Mo3Si (Pm-3n), vacancy-mediated Pt diffusion, replacing molybdenum, with a molybdenum-site vacancy as its partner / RPBE on r2SCAN geometries (remark: the same calculation in r2SCAN missed its lab check; an upper bound) / extrinsic diffusion activation energy (fixed vacancy concentration): 1.59 eV
reaction CH3OH* → CH3* + OH* on Ir(211) precovered with 1.6 (MeCp) per nm², slab area 1.82 × 10⁻¹⁴ cm² per cell / rev-vdW-DF2 (remark: not checked against measurements) / reaction energy with each species adsorbed separately: -1.14 eV
sapphire (Al2O3), Hf–F complex (Hf_Al–F_O), charge -2, atom: F with 2 Al at 1.82 to 1.93 Å, 5 O at 2.16 to 2.36 Å and 1 Hf at 2.18 Å, part of the defect / r²SCAN / F Bader charge q (ground state): -0.92 e
amorphous multicomponent oxide with In, Ga and Zn cations in a mole ratio of 2:1:1, In atom (bonded to 6 O; to 7 O without the defect; 2.25 Å from the defect) at an O vacancy (charge 0; the missing O was bonded to 3 In and 1 Zn; nearest metals In at 1.8 Å, Zn at 2.1 Å, In at 2.3 Å, In at 2.3 Å and Ga at 3.3 Å) / r²SCAN (remark: not checked against measurements; a learned potential made the glass; with the core hole its sign may differ) / In 1s binding energy shift in the initial-state approximation, relative to the In mean in the pristine film: 0.05 eV / initial-state In 1s core-level shift (CLS) from the same atom's binding energy in the pristine structure: 0.42 eV
amorphous Ga2O3, O atom (of a hydroxyl; neighbours Ga at 1.88 Å (which has 4 O), Ga at 1.96 Å (5 O); H at 0.982 Å; 0.98 Å from the defect) at interstitial H (charge +1; as a hydroxyl; nearest metals Ga at 2.5 Å, Ga at 2.5 Å, Ga at 2.7 Å, Ga at 2.9 Å and Ga at 3.1 Å) / r²SCAN (remark: such values missed their lab check; a learned potential made the glass) / ¹⁷O C_Q: 8.16 MHz / quadrupole asymmetry parameter η: 0.37
4H-SiC (P63mc), Be on Si's site next to Sc on Si's site, 4H polytype, charge -1, on the Si site with 4 C at 1.88 to 1.89 Å, atom: Be with 4 C at 1.77 to 2.08 Å, part of the defect / r2SCAN ΔSCF (remark: such values missed their lab check, which had only other elements; HSE06 may give another structure; functionals differ on Be's initial-state shifts) / initial-state contribution to the Be 1s core-level shift relative to substitutional Be on the Si site in charge state -2: 0.65 eV / final-state relaxation contribution to the Be 1s BE shift (reference: Be on the Si sublattice at charge -2): 0.08 eV
Si dangling bond bonded to two Si atoms and one Ge atom near the SiO2/strained Si0.5Ge0.5(001) interface, Si0.5Ge0.5 at the in-plane lattice constant of Si, 0.8 Å into the Si0.5Ge0.5 from interface 2, total charge 0, reaction: Si-H + NH3 → Si-NH2 + H2 / r2SCAN+rVV10 (remark: one path at one site in one model; may include a change elsewhere in the stack; not checked against measurements) / forward activation energy: 1.03 eV / reverse activation energy: 1.07 eV / energy change of the reaction (products minus reactants): -0.05 eV
Ru(CH3C(O)CHC(CH2)O) fragment adsorbed on the (110) surface of RuAl terminated by both aluminum and ruthenium / rev-vdW-DF2 / q_ads (Bader): -1.61 e / adsorption-induced work function shift Δφ for a surface area of 1.01 nm² per adsorbate: -0.56 eV / highest harmonic wavenumber of the adsorbate: 3032 cm⁻¹